{"compound": "amorphous 3:1:1 indium-gallium-zinc oxide", "system": "Ga atom (bonded to 5 O; 3.67 Å from the defect) at interstitial H (charge -1; as H on metal; nearest metals In at 1.8 Å, In at 2.3 Å, In at 2.7 Å, In at 3.0 Å and Ga at 3.2 Å)", "method": "r2SCAN meta-GGA", "remark": "not checked against measurements; a learned potential made the glass; usually not the lowest form at this charge; without the cell's charged background, about 0.2 eV higher per unit of positive charge; with the core hole its sign may differ", "Ga 1s XPS binding energy shift (initial-state approximation) referenced to the mean of all Ga sites in the defect-free film [eV]": -0.21, "Ga 1s binding energy shift without final-state effects, relative to the same atom in the absence of the defect [eV]": 0.01}
{"compound": "aqueous conversion of [WF2(OH)3(H2O)]⁻ (octahedral, triplet) to [WOF2(OH)]⁻ (square planar, singlet)", "system": "balancing H2O in the liquid state", "method": "ωB97M-V/SMD//B3LYP-D4 with no outer waters", "remark": "not checked against measurements", "standard Gibbs energy change at 25 °C [kJ mol⁻¹]": 27.2}
{"compound": "gas-phase dissociation LaCl2(OtBu) → LaCl2 + OtBu", "method": "CCSD(T)//ωB97X-D3(BJ)", "remark": "not checked against measurements", "energy required to break the bond at T = 0 K [eV]": 5.23}
{"compound": "platinum", "space_group": "Fm-3m", "system": "ruthenium replacing platinum at the 60-degree (1/2)⟨110⟩ dislocation, slip vector 1/2⟨110⟩ on (111), line sense along ⟨110⟩, one defect per 8.3 Å of dislocation length", "method": "RPBE on PBEsol geometries", "remark": "the same calculation in r2SCAN missed its lab check in other metals; only the best place tried, as it's hardly bound or is repelled", "dislocation binding energy E_b (E_b > 0 means attraction) [eV]": 0.01}
{"compound": "reactant complex of the gas-phase abstraction Mo(PhMe)2 + CH3 → Mo(cyclo[C(CH2)CHCHCHCHCH])(PhMe) + CH4", "system": "in the doublet electronic state", "method": "ωB97X-D3(BJ)", "C-H internuclear distance for the bond broken in going from reactants to products [Å]": 1.10, "C–H Mayer BO (bond cleaved in the reaction)": 0.96, "C-H bond distance (bond that forms during the reaction) [Å]": 5.17, "Mayer bond order of the C–H bond formed in the reaction": 0.00}
{"compound": "amorphous form of Ga2O3", "system": "Ga atom (bonded to 5 O; to 4 O without the defect; 2.38 Å from the defect) at interstitial H (charge -1; as a hydroxyl; nearest metals Ga at 2.4 Å, Ga at 2.6 Å, Ga at 2.6 Å, Ga at 2.7 Å and Ga at 2.8 Å)", "method": "LAK on r2SCAN geometries", "remark": "such values missed their lab check; a learned potential made the glass; metals trap two of the electrons; includes a lasting rearrangement of the glass", "C_Q(⁷¹Ga) [MHz]": 19.2}
{"compound": "gaseous Te(NHMe)(NEtMe)", "system": "name: (ethylmethylamido)(methylamido)tellurium", "method": "ωB97X-D3(BJ)", "shortest distance from the central tellurium atom to a ligand nitrogen atom [Å]": 1.988, "max. central atom-ligand distance d(Te-N) [Å]": 1.998, "angle N-Te-N [degrees]": 106}
{"compound": "clean (10-10) surface of wurtzite ZnO", "system": "C atom (in C2H5Zn; bonded to 3 H and C) of the adsorbed product of the step ZnEt2 → ZnEt* + Et*, θ = 0.75 nm⁻²", "method": "r2SCAN on r2SCAN+rVV10 geometries", "remark": "the product may have lower forms", "C Bader charge (ground state) [e]": -0.03, "final-state partial charge on C from Bader analysis, including the charge of the core hole [e]": -1.07, "adsorbate Bader electron gain in the core-hole state (overstates charge transfer)": 0.15}
{"compound": "Mo3Al", "space_group": "Pm-3n", "system": "substitutional calcium impurity at the aluminum site", "method": "r2SCAN meta-GGA", "remark": "not checked against measurements", "Ca impurity formation energy, referenced to bulk Ca and bulk Al [eV]": 4.91}
{"compound": "O diffusion along the coincidence interface of Ru(0001) with TiN(001)", "system": "periodic interface cell with 16:11 surface cells, 4.3° between the lattices, TiN strain 3.1% × -0.2%", "method": "r2SCAN meta-GGA", "remark": "this method missed its lab check; an idealized interface", "interstitial O E_m ∥ [2-1-10] [eV]": 1.60, "interstitial O E_m ∥ [01-10] [eV]": 1.60}
{"compound": "HfF4(100) slab with one more HfF4 unit", "system": "ligand transfer F* + SiHCl(CH3)2 → Cl* + SiHF(CH3)2, which hands Cl to the added Hf atom (originally bonded to 6 F), lateral cell area of 1.52 nm²", "method": "r2SCAN+rVV10", "remark": "not checked against measurements", "energy of the deepest well located, relative to the separated reactants [eV]": -1.27, "energy of the separated products relative to the most strongly bound state found [eV]": 1.13}
{"compound": "gallium(III) arsenide", "system": "pair made of a substitutional sulfur impurity at the arsenic site and a substitutional nitrogen impurity at the arsenic site, charge +1, Cs symmetry, atom: the defect's N, with 4 Ga as neighbours", "method": "r2SCAN meta-GGA", "remark": "the cell may be too small", "Einstein wavenumber ν̃_E in the stiffest direction with the remaining atoms held fixed [cm^-1]": 461, "single-atom vibrational frequency along the axis of intermediate stiffness with all other atoms frozen [cm^-1]": 437, "ν̃_E (softest axis, all other atoms fixed) [cm^-1]": 416}